tetragonal BaPtZn2Si in I4mm by HSEsol+SOC -> density of states within about 0.2 eV of the Fermi energy 0.327 states/eV per atom
monoclinic ordered Hf0.25Zr0.75O2 in P2/m by r2SCAN+D3(BJ) -> ΔHf -3.73 eV per atom
cubic MgTiCu4 in F-43m by DFT-LDA -> computed E_gap 0.00 eV
Ti3TeSe in Cmcm by rSCAN (remark: doubtful: it includes the strain energy of another functional's geometry) -> ΔHf -0.84 eV per atom
rhombohedral cesium lead bromide in R-3c, +3% biaxial strain in the (0001) plane, other dimensions held by GW (G0W0@r2SCAN) -> computed minimum direct band gap 3.487 eV
monoclinic CoRhO4 in P2/m by r2SCAN meta-GGA (remark: doubtful: it includes the strain energy of another functional's geometry) -> energy of mixing ΔE_mix (reference states: CoO2 and RhO2, both in space group R-3m) 19.14 meV per atom
W2GeSi3 in P4/nmm by r2SCAN meta-GGA -> lattice parameter along the a axis 4.583 angstrom, c-axis lattice parameter 7.893 angstrom, calculated density 10.51 g/cc, mean nearest-neighbour (NN) spacing 2.601 angstrom
LaYTl2S4 in P2/m, +0.8% biaxial strain in the (001) plane by DFT-LDA -> computed E_gap 1.53 eV